Simulation summary

Q: What does r²SCAN+rVV10 give for a substrate-free ZrO2 film 6 cation layers thick, cut parallel to the (001) plane of the tetragonal P42/nmc crystal (indices referred to a 3.6 × 3.6 × 5.2 Å cell, 2 O adsorbed as peroxide per 26 Å² surface cell on each side) (remark: not checked against measurements)?
A: The surface energy (mean of both faces, relative to the crystal and free O2 at 0 K) is 2.02 J/m2, the energy relative to the bulk monoclinic (P21/c) phase and free O2 at 0 K is 602.6 meV per cation, the energy of the crystal that it was cut from relative to the bulk monoclinic (P21/c) phase is 60.9 meV per cation, the energy change from the bare film (per O added as a peroxide, taking up O2, negative if favorable) is 0.295 eV, the magnitude of the difference between its faces' vacuum levels is 0.00 eV and the change in ionisation energy from the bare film (from the bulk band edge, mean of both faces) is 0.22 eV.

Task: estimate the r²SCAN+rVV10 result for an m-Hf0.5Zr0.5O2 (101) slab in vacuum (P21/c, 7 cation layers) (plane-by-plane Hf/Zr ordering, uncovered surfaces) (remark: not checked against measurements).
Answer: surface energy (mean of both faces) 2.02 J/m2, energy relative to the bulk monoclinic (P21/c) phase 741.4 meV per cation and magnitude of the difference between its faces' vacuum levels 0.02 eV